[r2SCAN] Pt3SSe5 in #157, two-dimensional structure, 3 ML (remark: doubtful): electron affinity = 5.06 eV
[PBEsol] TiO2-II in Pbcn, (001) surface, 4.9 Å film: electron affinity = 4.51 eV [experiment: TiO2 (phase not stated): electron affinity = 4.1 eV (from conduction band minimum versus vacuum)]
[HSE06] MoTe2, tungsten substituting for molybdenum in a sheet, sublattice concentration 1/12: electron affinity = 3.50 eV
[HSE06] Hf2ZrTiS8 in P2/m, sheet, 1 layer: electron affinity = 5.23 eV
[PBE+D3(BJ)] ZrHf2Se6 in #148, two-dimensional structure, 2 ML: electron affinity = 5.10 eV
[PBE+D4] HgCd2S2Se in P3m1, (11-20) surface, 8.4 Å film: electron affinity = 4.43 eV
[PBE+D3(BJ)] Be2HgCdS4 in #156, (11-20) face, 5.6 Å thick layer: electron affinity = 3.54 eV
[PBE+D3] Sb2Se2Te in R-3m, sheet, 1 layer: electron affinity = 4.62 eV
[BLYP] ZrHfSe4, two-dimensional structure: electron affinity = 4.83 eV
[r²SCAN+rVV10] GaInS3 in #12, (001) face, 14.0 Å thick layer: electron affinity = 5.73 eV
[LDA] AlGaCu2O4 in #164, (10-10) face, 7.6 Å thick layer: electron affinity = 4.38 eV
[SCAN] Sn3S2Te3Se, sheet (remark: doubtful): electron affinity = 5.36 eV
[LDA] Pt3HfS3Se5 in #6, two-dimensional structure, 2 ML (remark: doubtful): electron affinity = 5.17 eV
[HSEsol] CuLiBr2 in #31, (100) face, 6.0 Å thick layer: electron affinity = 2.61 eV
[PBEsol+D3(BJ)] AlAs, (110)-cut slab, about 14 Å thick, with phosphorus in place of the outermost arsenic: electron affinity = 4.69 eV
[PBE] beta-Cu2P2O7 in C2/m, (110) surface, 10.4 Å film: electron affinity = 6.56 eV
[PBE+D4] α-Bi2O3 in #14, (010) face, 8.1 Å thick layer: electron affinity = 2.62 eV
[TPSS] NaSbO2 in #15, (001) face, 10.9 Å thick layer: electron affinity = 2.94 eV
[PBE+D3(BJ)] Na2S, (111)-cut slab, about 11 Å thick, with silver in place of the outermost sodium: electron affinity = 4.56 eV
[PBE0@PBE] GaIn5Se6, two-dimensional structure (remark: doubtful): electron affinity = 3.85 eV
[HSE06@PBE] Ga5P2As3 in Imm2, (100) surface, 3.9 Å film: electron affinity = 3.40 eV
[rev-vdW-DF2] Tl2O in #166, two-dimensional structure, 1L nanosheet: electron affinity = 4.17 eV
[r2SCAN] Pb5SSe2Te2 in #160, (11-20) face, 8.8 Å thick layer: electron affinity = 3.49 eV
[PBE] MgGeTi2O6, two-dimensional structure (remark: doubtful): electron affinity = 4.10 eV